Calculated properties

CsO2Cl (Cmcm), -3% biaxial strain in the (100) plane | DFT-r2SCAN | hole effective mass (harmonic mean over directions) 2.090 m0
CsCl-type SrTe (Pm-3m), at 2 GPa | TPSS | hole effective mass (harmonic mean over directions) 0.259 m0 | median energy of optical excitations 4.352 eV
Sr2Ca2Sb2S (#139) | DFT-PBEsol | hole effective mass (harmonic mean over directions) 0.329 m0
β-GaS (P63/mmc), -0.75% uniaxial strain along [11-20] | r2SCAN+D4 | hole effective mass (harmonic mean over directions) 0.552 m0
K2Rb2TeSe (#74) | DFT-PBEsol (remark: doubtful) | hole effective mass (harmonic mean over directions) 3.725 m0
Mg2Zn3S2Se3 (Imm2), -1% biaxial strain in the (010) plane | DFT-PBEsol | hole effective mass (harmonic mean over directions) 0.462 m0 | energy relative to the unstrained structure 1.544 meV/atom | direction-averaged in-plane stress σ_ip (positive for tension) -1.105 GPa
wolframite-type scandium tantalate (#13), +2.4% uniaxial strain along [010] | DFT-r2SCAN | hole effective mass (harmonic mean over directions) 1.870 m0 | energy relative to the unstrained structure 3.392 meV/atom | axial stress under uniaxial loading (tensile positive) 4.033 GPa
germanium (#96), +1% biaxial strain in the (001) plane | DFT-r2SCAN | hole effective mass (harmonic mean over directions) 0.286 m0; vs experiment: unstrained Ge (Fd-3m): hole mass = 0.3 m_e (density-of-states)